Simulation summary

Ni2Au3Zn4 in No. 12
functional: r²SCAN
ħω_p (intraband, unscreened): 6.63 eV
lowest of the three principal unscreened plasma energies: 5.97 eV
plasmonic FOM (−Re ε/Im ε) at 633 nm: 0.50
percentage of solar radiation absorbed by an opaque slab: 33 %
visible light transmittance of a 10 nm film: 28 %
width of the energy range where the principal components of Re ε differ in sign: 0.00 eV

Sn2SbAs in No. 160
functional: r²SCAN+rVV10
ħω_p (intraband, unscreened): 6.05 eV
lowest of the three principal unscreened plasma energies: 5.45 eV
lowest plasmon energy: 15.19 eV
plasmonic FOM (−Re ε/Im ε) at 633 nm: 0.55
percentage of solar radiation absorbed by an opaque slab: 27 %
visible light transmittance of a 10 nm film: 12 %

BaNi2Ge2 in No. 139
functional: r²SCAN
ħω_p (intraband, unscreened): 4.60 eV
lowest of the three principal unscreened plasma energies: 3.29 eV
lowest plasmon energy: 12.17 eV
plasmonic FOM (−Re ε/Im ε) at 633 nm: 0.54
percentage of solar radiation absorbed by an opaque slab: 46 %
visible light transmittance of a 10 nm film: 47 %

Ba2In2Ge in C2/m
functional: r²SCAN
ħω_p (intraband, unscreened): 2.36 eV
lowest of the three principal unscreened plasma energies: 1.51 eV
lowest plasmon energy: 10.22 eV
percentage of solar radiation absorbed by an opaque slab: 54 %
visible light transmittance of a 10 nm film: 32 %
width of the energy range where the principal components of Re ε differ in sign: 0.00 eV

Zr4Ta3 in No. 139
functional: r²SCAN
ħω_p (intraband, unscreened): 5.10 eV
lowest of the three principal unscreened plasma energies: 3.40 eV
lowest plasmon energy: 18.54 eV
plasmonic FOM (−Re ε/Im ε) at 633 nm: 0.57
percentage of solar radiation absorbed by an opaque slab: 34 %
visible light transmittance of a 10 nm film: 35 %

Mg6Si2N in No. 225
functional: r²SCAN
ħω_p (intraband, unscreened): 3.37 eV
lowest plasmon energy: 1.01 eV
spectral width of the transmission window above the plasmon: 0.00 eV
percentage of solar radiation absorbed by an opaque slab: 48 %
visible light transmittance of a 10 nm film: 14 %
mean interband ε″ (800–2500 nm): 6.9

Pt5P2 in C2/c
functional: r²SCAN
ħω_p (intraband, unscreened): 3.60 eV
percentage of solar radiation absorbed by an opaque slab: 42 %
visible light transmittance of a 10 nm film: 21 %
mean interband ε″ (800–2500 nm): 36

Sr2Zn3In4Al in P-4m2
functional: r²SCAN
ħω_p (intraband, unscreened): 5.12 eV
lowest of the three principal unscreened plasma energies: 3.87 eV
lowest plasmon energy: 11.37 eV
plasmonic FOM (−Re ε/Im ε) at 633 nm: 0.16
percentage of solar radiation absorbed by an opaque slab: 40 %
visible light transmittance of a 10 nm film: 20 %

Ca3Ag4Al4 in No. 217
functional: r²SCAN
ħω_p (intraband, unscreened): 2.93 eV
lowest plasmon energy: 10.97 eV
plasmonic FOM (−Re ε/Im ε) at 633 nm: 0.25
percentage of solar radiation absorbed by an opaque slab: 39 %
visible light transmittance of a 10 nm film: 22 %
mean interband ε″ (800–2500 nm): 33

Hf2MoRu in P4/mmm
functional: r²SCAN
ħω_p (intraband, unscreened): 6.55 eV
lowest of the three principal unscreened plasma energies: 6.28 eV
lowest plasmon energy: 11.75 eV
percentage of solar radiation absorbed by an opaque slab: 38 %
visible light transmittance of a 10 nm film: 22 %
width of the energy range where the principal components of Re ε differ in sign: 0.00 eV

HfZr2In3 in Cmmm
functional: r²SCAN
ħω_p (intraband, unscreened): 4.86 eV
lowest of the three principal unscreened plasma energies: 4.08 eV
lowest plasmon energy: 14.65 eV
percentage of solar radiation absorbed by an opaque slab: 47 %
visible light transmittance of a 10 nm film: 29 %
width of the energy range where the principal components of Re ε differ in sign: 0.00 eV

Ca2Pt3AuZn4 in No. 115
functional: r²SCAN
ħω_p (intraband, unscreened): 4.72 eV
lowest plasmon energy: 10.40 eV
plasmonic FOM (−Re ε/Im ε) at 633 nm: 0.45
percentage of solar radiation absorbed by an opaque slab: 33 %
visible light transmittance of a 10 nm film: 26 %
width of the energy range where the principal components of Re ε differ in sign: 0.00 eV